Computed values

| compound | space group | case | method | remark | result |
|---|---|---|---|---|---|
| 2H-MoSe2 | P63/mmc | Ga substituting for Mo, 1 in 8 | rVV10 | doubtful | net spin moment of the cell 0.256 μB; largest spin moment on one atom 0.054 μB |
| orthorhombic magnesium germanium nitride | Pna2_1 | silicon-for-nitrogen substitution (site 2 of 2), 1 in 16 | rMS-RPBEl | - | net spin moment of the cell 0.999 μB; largest spin moment on one atom 0.228 μB |
| SbTe | P-3m1 | Ta substituting for Sb (site 1 of 3), 1 in 18 | LDA | doubtful: the moment doesn't fit the electron count, so bands are partly filled on this k-mesh | net spin moment of the cell 1.858 μB; largest spin moment on one atom 0.830 μB |
| CaTi2O4-type magnesium chromite | - | neutral vacancy on the oxygen sublattice (next to 4 Cr), 42-atom cell | MS-B86bl | not the ground state | net spin moment of the cell 36 μB; largest spin moment on one atom 2.864 μB |
| post-perovskite calcium iridate | - | iron-for-iridium substitution, 1 in 6 | HSE12s | - | net spin moment of the cell 1 μB; largest spin moment on one atom 4.237 μB |
| Ag6SrF8 | R-3 | sulfur-for-fluorine substitution (7-fold site), 1 in 16 | HSE12s | - | net spin moment of the cell 1 μB |
| Ga2AgLiS4 | I-42m | tin-for-gallium substitution, 1 in 8 | MVS | doubtful | net spin moment of the cell 0.099 μB; largest spin moment on one atom 0.018 μB |
| BiTaNa2O6 | R3 | germanium-for-bismuth substitution, 1 in 4 | BLYP | doubtful | net spin moment of the cell 0.333 μB; largest spin moment on one atom 0.033 μB |